Computed values

r2SCAN run on CRu6Zr2 in Fm-3m, #225 finished: atomic volume = 14.2 A^3/atom
SevenNet-l3i5 (machine-learned potential) run on CoNb4Zr in P4/mmm, #123 finished: Hill shear modulus = 23.84 GPa, Young's modulus (Voigt–Reuss–Hill average) = 67.73 GPa, second-order elastic constant C11 = 198.1 GPa, second-order elastic constant C12 = 124.1 GPa, second-order elastic constant C13 = 108.9 GPa, second-order elastic constant C33 = 196.2 GPa